1. rhombohedral vanadium nickel silicide V3NiSi4 [R3]: PET-OMat-S (machine-learned potential) volume 13 Å3/atom